α-cristobalite SiO2(101) at a hydroxyl coverage of 4.9 nm⁻² (one OH per silanol Si), reaction O-H* + O-Sn(NMe2)3* → (O)2Sn(NMe2)2* + HNMe2 (later ligand exchange; following O-H* + Sn(NMe2)4 → O-Sn(NMe2)3* + HNMe2; the grafted Sn is bonded to one O of the surface), in-plane supercell area of 1.63 nm² by HSE06-D3(BJ)//r2SCAN+rVV10 (remark: not checked against measurements) -> reaction energy to the separated products 0.04 eV, reaction energy at the most stable site found, to the separated products -0.09 eV, reaction energy with the products still adsorbed -0.07 eV, gaseous product desorption energy 0.12 eV
surface step CCHCC* → CHCC* + C* over Al/Cu-terminated θ-CuAl2(101) by optB88-vdW//rev-vdW-DF2 (remark: not checked against measurements; the surface itself rearranges) -> energy of reaction with all species adsorbed separately -0.10 eV
surface reaction CF3C(O)CCOH_ads → CF3C(O)CCO_ads + H_ads on single-crystal Rh(100) by rev-vdW-DF2 (remark: not checked against measurements) -> energy of reaction with all species adsorbed separately 0.10 eV
Hf(NH)Br3* → Hf(HBr)NBr2* on Hf/N-terminated HfN(100) by RPBE//rev-vdW-DF2 (remark: this method puts whole depositions too far uphill) -> energy of reaction with all species adsorbed separately 3.05 eV
otherwise clean Ge(001)-2×1, reaction SiHCl2* → SiCl2* + H* (decomposition of an adsorbed fragment; the group's H moves to a surface Ge atom that is bonded to its site, and its Si atom bonds to a surface Ge atom that is bonded to its site) at neighbouring atoms of two dimers in one row (Ge-SiHCl2 and Ge-H), 2.56 nm² cell by r2SCAN+rVV10 (remark: not checked against measurements; the reference surface relaxed to a lower form) -> reaction energy (ΔE_rxn) 0.15 eV, reaction energy to the product at the most stable site found -0.25 eV
Ni(CO)4(a) → Ni(CO)3(a) + CO(a) at the Al-terminated Ni2Al3(10-11) surface by RPBE//rev-vdW-DF2 (remark: this method puts whole depositions too far uphill; a bond is so stretched that an adsorbate may be little more than its pieces) -> energy of reaction with all species adsorbed separately -0.83 eV
hydroxylated α-Al2O3(1-102) with 4.1 μ1-OH and 4.1 μ-OH per nm², etch step *Al + *OH + HCl(g) → *Al-Cl + H2O(g) (HCl turning OH into H2O), simulation cell of 1.22 nm² by rev-vdW-DF2//r2SCAN+rVV10 (remark: not checked against measurements) -> energy of the separated products relative to the separated reactants 0.01 eV, ΔE_rxn (separated reactants → separated products, best site found) -0.31 eV, reaction energy before product desorption (relative to isolated reactants) -1.47 eV
Si3H8* → SiH3SiH2* + SiH3* on PF3-precovered (2.6 nm⁻²) Ni/Si-terminated NiSi(111), in-plane cell area 1.16 nm² by RPBE//rev-vdW-DF2 (remark: not checked against measurements; an adsorbed state may be short-lived) -> energy of reaction with all species adsorbed separately -0.98 eV
amorphous silicon oxycarbide with 9% C and no H (modelled as Si42C10O64), reaction Si-C + H2S → Si-SH + H-C of one molecule with one Si-C bond, at one 1.97 Å bond picked for a low product, with the attacked Si bonded to 3 O and 1 C, and the leaving C to 4 Si at angles of 100°, 110° and 111° to the bond by r2SCAN on r2SCAN+rVV10 geometries (remark: the same calculation in r2SCAN+rVV10 missed its lab check on reaction energies; the glass is a bond-switching model) -> ΔrE relative to the infinitely separated molecule and glass, negative if exoergic -1.79 eV
surface reaction Si3H8(ads) + I(ads) → SiH3SiH2SiH2(ads) + HI(ads) on Si-terminated hexagonal MoSi2(10-11) by optB88-vdW//rev-vdW-DF2 (remark: not checked against measurements; the surface itself rearranges; a bond is so stretched that an adsorbate may be little more than its pieces) -> energy of reaction with all species adsorbed separately 0.68 eV
SiH2I2(a) → SiHI2(a) + H(a) on Si-terminated NbSi2(10-12) predosed to a coverage of 5.2 I atoms/nm², in-plane cell area 1.53 nm² by optB88-vdW//rev-vdW-DF2 (remark: not checked against measurements; the surface itself rearranges) -> energy of reaction with all species adsorbed separately -0.16 eV
Si28B6P4O75 glass (a borophosphosilicate with Si, B and P in the atomic proportions 14:3:2), reaction P-O + HCl → P-Cl + H-O of one molecule with one P-O bond, lowest located in a site search for this bond type by r2SCAN+rVV10 (remark: this method missed its lab check on reaction energies; the glass is a bond-switching model) -> ΔrE relative to the infinitely separated molecule and glass, negative if exoergic -0.19 eV
(0001)-oriented LaF3 surface, ligand transfer F* + AlCl(CH3)2 → Cl* + AlF(CH3)2, which hands Cl to a top La atom (originally bonded to 9 F; already with 1 Cl in place of as many F), surface area of 1.33 nm² per cell by rev-vdW-DF2//r2SCAN+rVV10 (remark: not checked against measurements; other bonds change too; the ligand ends on another atom) -> ΔE from the most strongly bound state found to the isolated products 1.64 eV
reaction Pt(CH3)3(Cp)* + O* → Pt(CH2)(CH3)2(Cp)* + OH* on Pt(111) by rev-vdW-DF2 (remark: this method puts whole depositions too far uphill; an adsorbate's ring lies on the surface, and has nearly left its metal) -> energy of reaction with all species adsorbed separately -1.60 eV
elementary step cyclo[C(CHCH)CHCHCHCH]* → cyclo[C(CHC)CHCHCHCH]* + H* on the Al/Ru-terminated RuAl(110) surface by rev-vdW-DF2 (remark: not checked against measurements) -> energy of reaction with all species adsorbed separately -0.06 eV
SnO2 (rutile, P4₂/mnm, clean (110) surface), ligand transfer O* + BF3 → O-BF2* + F*, which hands F to a top Sn atom (originally bonded to 5 O), surface area of 1.29 nm² per cell by rev-vdW-DF2//r2SCAN+rVV10 (remark: not checked against measurements; sensitive to the slab's thickness) -> minimum ΔE_rxn over the sites sampled (separated reactants → product) -1.42 eV
surface reaction SiI3CH3* → CH3* + SiI3* on C54 TiSi2(131) (Si/Ti termination, a < b < c setting) by RPBE//rev-vdW-DF2 (remark: not checked against measurements; an adsorbate has partly split) -> energy of reaction with all species adsorbed separately -0.26 eV
Zr(CH3)* → Zr(CH2)* + H* on D0₂₃-ZrAl3(110), Al-terminated by RPBE//rev-vdW-DF2 (remark: this method puts whole depositions too far uphill) -> energy of reaction with all species adsorbed separately 0.48 eV
a-SiO2 (1 OH per 6 Si, Si36O75H6 supercell), reaction Si-O + HBr → Si-Br + H-O of one molecule with one Si-O bond, one bond selected for low E_product, r = 1.61 Å, θ(Si–O–Si) = 141°, nearest neighbors of attacked Si: 4 O, of leaving O: 2 Si by rev-vdW-DF2 on r2SCAN+rVV10 geometries (remark: the same calculation in r2SCAN+rVV10 missed its lab check on reaction energies; the glass is a bond-switching model) -> ΔrE relative to the infinitely separated molecule and glass, negative if exoergic -0.20 eV
the reaction SiH4* + Cl* → SiH3* + HCl* on Si-terminated TaSi2(10-12) precovered with 9.2 Cl per nm², 1.53 nm² cell by optB88-vdW//rev-vdW-DF2 (remark: not checked against measurements; the surface itself rearranges; an adsorbed state may be short-lived; the layer rearranges into a higher form than its reference, and a lower one may exist; the layer has a lower arrangement that the search missed; may include a further rebuilding of the surface; the layer is metastable) -> energy of reaction with all species adsorbed separately 0.99 eV
clean GaN(10-10) surface, etch step *NH2 + *NH → *N + NH3(g) (NH3 forming from NH2 and a neighbouring NH; once the site has reacted with 3 HBr), simulation cell of 0.99 nm² by r2SCAN+rVV10 (remark: not checked against measurements; the initial surface may have a lower form) -> reaction energy to separated products 3.98 eV, ΔE to the adsorbed products, before desorption 2.62 eV
MoNBr(a) + H(a) → MoN(a) + HBr(a) step on a β-Mo2N(001) slab with both Mo and N in the terminating layer by RPBE//rev-vdW-DF2 (remark: this method puts whole depositions too far uphill) -> energy of reaction with all species adsorbed separately 2.67 eV
the reaction SiHF* → SiH* + F* on Si-terminated HfSi(210) (axes b < c < a) by RPBE//rev-vdW-DF2 (remark: not checked against measurements) -> energy of reaction with all species adsorbed separately -0.28 eV
SiH3CH3(a) → SiH2CH3(a) + H(a) on Si-terminated NiSi2(111) predosed to a coverage of 15.6 Ni atoms/nm², in-plane cell area 1.15 nm² by rev-vdW-DF2 (remark: not checked against measurements) -> energy of reaction with all species adsorbed separately -0.09 eV
vitreous SrTiO3, reaction Sr-O + HF → Sr-F + H-O of one molecule with one Sr-O bond, for one 2.55 Å bond chosen for a low-energy transition state, attacked Sr bonded to 6 O, leaving O bonded to 1 Ti and 3 Sr at 93°, 100° and 143° to that bond by r2SCAN on r2SCAN+rVV10 geometries (remark: the same calculation in r2SCAN+rVV10 missed its lab check on reaction energies; a learned potential made the glass; other bonds change too; the search is unsure in glasses with a metal; the molecule falls apart with no barrier; the attacked bond doesn't fully break) -> ΔrE relative to the infinitely separated molecule and glass, negative if exoergic -1.55 eV
reaction Ti(CH3CH(CH3)O)2N* → Ti(CH3CH(CH3)O)N* + CH3CH(CH3)O* on N/Ti-terminated TiN(100) by RPBE//rev-vdW-DF2 (remark: this method puts whole depositions too far uphill) -> energy of reaction with all species adsorbed separately 1.21 eV
the reaction CN* → C* + N* on Ir(211) precovered with 3.7 CHC per nm², 1.09 nm² cell by r2SCAN+rVV10//rev-vdW-DF2 (remark: not checked against measurements; the search may have missed a lower arrangement of the layer) -> energy of reaction with all species adsorbed separately 0.58 eV
H2O* → OH* + H* step on the (0001) facet of Ru precovered with 1.3 DMBD per nm², 1.59 nm² cell, dmbd: 2,3-dimethylbutadiene by RPBE//rev-vdW-DF2 (remark: not checked against measurements) -> energy of reaction with all species adsorbed separately -0.29 eV
vitreous La2O3, reaction La-O + H2 → La-H + H-O of one molecule with one La-O bond, at one representative 2.31 Å La–O bond, attacked La coordinated by 5 O, leaving O by 4 La at 98°, 103° and 124° to that bond by PBE0-D3(BJ) on r2SCAN+rVV10 geometries (remark: the same calculation in r2SCAN+rVV10 missed its lab check on reaction energies; a learned potential made the glass; other bonds change too; the search is unsure in glasses with a metal; the attacked bond doesn't fully break) -> ΔrE relative to the infinitely separated molecule and glass, negative if exoergic 0.07 eV
hydrogenated amorphous silicon, with 10% H (modelled as H12Si108), reaction Si-Si + CH3OH → Si-OCH3 + H-Si of one molecule with one Si-Si bond, lowest found in a search over such bonds by r2SCAN+rVV10 (remark: this method missed its lab check on reaction energies; a learned potential made the glass; some cells of the glass have a lower form; includes a settling of the glass itself) -> ΔrE relative to the infinitely separated molecule and glass, negative if exoergic -2.04 eV
the reaction Ni(iPr-amd)2* + H* → Ni(iPr-amd)* + HiPr-amd* on Al-terminated NiAl(100), HiPr-amd: N,N'-diisopropylacetamidine, iPr-amd: N,N'-diisopropylacetamidinate by optB88-vdW//rev-vdW-DF2 (remark: this method puts whole depositions too far uphill; an adsorbed state has a lower form, perhaps behind a barrier) -> energy of reaction with all species adsorbed separately -5.19 eV
Si(110) capped by a monolayer of H, one on each topmost Si, etch step (*Si)(*SiH)Si(OH)2 + OH(g) → (*SiH)Si(OH)3 + *Si• (OH• breaking the Si-Si back bond; once the site has reacted with 1 H2O), surface area of 1.25 nm² per cell by HSE06-D3(BJ)//r2SCAN+rVV10 (remark: not checked against measurements) -> reaction energy referenced to the separated reactants -3.37 eV